Within r²SCAN, the (11-20) surface of ScZn2Te3H (P-6m2) (7.8 Å film) is found to have an ionization energy of 5.45 eV.
Within rev-vdW-DF2, a (110)-oriented film of GaP (about 10 Å thick) is found to have an ionization energy of 5.47 eV.
The (110) surface of SnPtS₄ (Imma) (7.6 Å film) was studied in GGA-PBEsol, where its ionization energy equals 5.81 eV.
Within PBEsol+D3(BJ), a freestanding sheet of ordered In₀.₅Ga₀.₅S (P3̄m1) (2 layers) is found to have an ionization energy of 5.81 eV.
The (010) surface of In₃PSb₂ (Imm2) (13.4 Å film) was studied in GGA-PBE, where its ionization energy equals 4.55 eV.
Within PW91, the (112̄0) surface of Ga₂S₃ (R3̄c) (12.4 Å film) is found to have an ionization energy of 6.55 eV.
A freestanding sheet of Ge₄H (with F for the outermost H) was studied in GGA-PBE, where its ionization energy equals 6.96 eV.
Within GGA-PBEsol, the (11-20) surface of HgZnO2 (P3m1) (10.0 Å film) is found to have an ionization energy of 6.16 eV.
A sheet of AlSe (C2/m) (3 layers) was studied in HSE06@PBE, where its ionization energy equals 5.32 eV.
The (001) surface of rock-salt CsCl (6.9 Å film) was studied in GGA-PBEsol, where its ionization energy equals 5.80 eV. Experiment gives CsCl (Pm-3m) an ionisation energy of 7.71 eV (photoelectric threshold).
The (101̄0) surface of WZ InP (14.3 Å film) was studied in GGA-PBE, where its ionization energy equals 5.08 eV. Experiment gives InP (F-43m) an ionisation energy of 5.7 eV (photoemission threshold).
A freestanding sheet of Bi₂Te₃ was studied in r²SCAN, where its ionization energy equals 5.65 eV.
Within r²SCAN+D3(BJ), a freestanding sheet of ordered SnS₀.₅Se₁.₅ (Cm) (2 layers) (remark: doubtful) is found to have an ionization energy of 6.27 eV.
A freestanding sheet of Zr₂N₂ClBr was studied in r²SCAN (remark: doubtful), where its ionization energy equals 6.94 eV.
Within r²SCAN, the (111) surface of vacancy-ordered double perovskite Cs₂ZrI₆ (20.0 Å film) is found to have an ionization energy of 5.86 eV.
Within GGA-PBEsol, the (100) surface of ordered Ga₀.₆Al₀.₄Sb (Imm2) (8.7 Å film) is found to have an ionization energy of 4.67 eV.
Within PBE+D3(BJ), a sheet of SnGeSSe3 (Cm) (4 layers) (remark: doubtful) is found to have an ionization energy of 5.98 eV.
The (101̄0) surface of greenockite (CdS) (10.7 Å film) was studied in r²SCAN, where its ionization energy equals 6.19 eV. In experiments on CdS (P63mc), the ionisation energy is 7.21 eV.
Within HSE06@PBE, the (101̄0) surface of cadmoselite (CdSe) (14.9 Å film) is found to have an ionization energy of 6.20 eV. As measured, CdSe (P63mc) has an ionisation energy of 6.65 eV.
Within HSE06@PBE, the (112̄0) surface of ordered ZnS₀.₅Se₀.₅ (P3m1) (7.8 Å film) is found to have an ionization energy of 6.71 eV.
Within GGA-PBE, the (100) surface of OsSnS (Pmn2₁) (6.1 Å film) is found to have an ionization energy of 4.33 eV.
Within LDA, the (001) surface of baddeleyite-type TaNO (10.1 Å film) is found to have an ionization energy of 7.20 eV.
The (001) surface of ZnSnO₃ (C2/m) (17.6 Å film) was studied in GGA-PBE, where its ionization energy equals 7.60 eV.
Within PW91, the (112̄0) surface of CsCd₄P₃ (R3̄m) (10.9 Å film) is found to have an ionization energy of 3.97 eV.